Q: What does r2SCAN meta-GGA give for the (21-31) surface plane of Y2Ni12Si7 (No. 174) (no spin)?
A: The surface energy is 1.9 J/m2.

Q: What does r2SCAN meta-GGA give for the (112) surface plane of VBO4 (No. 82)?
A: The surface energy is 0.3 J/m2.

Task: estimate the r2SCAN+rVV10 result for the (100) surface plane of KBa3Ga5Se10Cl2 (No. 1).
Answer: surface energy 0.5 J/m2

Q: What does r2SCAN+rVV10 give for the (10-11) surface plane of Fe3Al2Ge (No. 194)?
A: The surface energy is 1.9 J/m2.

Task: estimate the r2SCAN meta-GGA result for the (001) surface of Mn2As (P4/nmm).
Answer: surface energy 0.8 J/m2

Task: estimate the r2SCAN meta-GGA result for the (100) surface of fcc La (Fm-3m).
Answer: surface energy 0.7 J/m2

Q: What does r2SCAN+rVV10 give for the (112) surface plane of Ga4SnBi2Te (No. 121)?
A: The surface energy is 0.6 J/m2.

Task: estimate the r2SCAN meta-GGA result for the (210) surface plane of HfMoZn4 (No. 216).
Answer: surface energy 2.1 J/m2